DFT results

compound	symmetry	case	theory	electron work function [eV]	experimental value
ScHfCu	I4mm	(110) surface, 11.1 Å film	MS-B86bl	3.25	-
NiCu3	I4/mmm	(100) surface, 5.3 Å film	r2SCAN+rVV10	4.81	-
Pt4Ni3Sn	I4/mmm	(100) surface, 7.8 Å film	AM05	4.90	-
ZrAg4	I4/m	(110) facet, 4.6 Å thick film	LDA	4.43	-
Hf6ZnSn2	-	(10-10) surface slab, film thickness ~13 Å, plane indexed on the ordered lattice	PBEsol	4.11	-
ZrPt6Zn5	Cmmm	(010) facet, 18.0 Å thick film	HSE06	4.55	-
Hf2Ni3CuAl2	P3m1	(11-20) facet, 8.2 Å thick film	HSE06	4.27	-
NiSbAs	Pmn2_1	(100) facet, 9.3 Å thick film	WC	4.73	-
CdSn3Te4	P4/mmm	(110) facet, 15.5 Å thick film	r2SCAN	4.36	-
ZrTiPd2	P4/mmm	(110) facet, 13.0 Å thick film	LDA	4.11	-
YPd5Al2	I4/mmm	(100) facet, 8.2 Å thick film	BEEF-vdW	4.41	-
In2AlSb3	Pmmn	(001) facet, 10.5 Å thick film	WC	4.20	-
Y3CuZn2	P4/mmm	(101) facet, 13.2 Å thick film	BEEF-vdW	3.64	-
Ti3TaAl2C2	P3m1	(11-20) facet, 4.6 Å thick film	PBEsol	3.82	-
Ta5Ru	Cmmm	(010) facet, 13.7 Å thick film	r2SCAN	4.76	-
Ti2NbAl9	Immm	(001) facet, 5.7 Å thick film	PBEsol	4.42	-
Mo2Al	P-3m1	(10-11) surface, 6.6 Å film	HSE06	3.90	-
MgHfIr2	Fm-3m	(110) facet, 11.2 Å thick film	r2SCAN	4.47	-
La3Bi2Te	P-3m1	(11-20) facet, 9.2 Å thick film	MS0	3.16	-
ScHfAu4	C2/m	(010) facet, 5.3 Å thick film	optB88-vdW	4.41	-
Ti3Co2Al3	P-62m	(10-10) facet, 5.8 Å thick film	PBEsol	4.14	-
DyAgPb	P6_3mc	(10-10) facet, 4.1 Å thick film	PBEsol	4.07	-
Ta2AuAl	P4/mmm	(110) surface, 4.0 Å film	LDA	4.38	-
CoNi5	P2/m	(001) facet, 18.0 Å thick film	mBEEF	4.61	-
MgV4AlC2	P-6m2	(11-20) surface, 5.8 Å film	PBEsol	3.67	-
IrCo5	Cm	(010) facet, 7.6 Å thick film	GAM	4.27	-
Fe	P6/mmm	(11-20) facet, 3.8 Å thick film	PBEsol+SOC	4.73	Fe (Im-3m): work function = 4.65 eV
Pd6Cu5Ge	-	(010) film, about 13 Å thick (on the ordered crystal's own axes)	HSE06	4.63	-
FeCo6Pd	P3m1	(11-20) facet, 6.3 Å thick film	PBEsol	4.56	-
IrSnTe4	C2/m	(010) surface, 8.2 Å film	r2SCAN	4.83	-
Hf2NiAg3	P4mm	(110) facet, 7.2 Å thick film	r2SCAN	4.40	-
RuCuAl3	I4mm	(110) surface, 8.8 Å film	r2SCAN+rVV10	4.55	-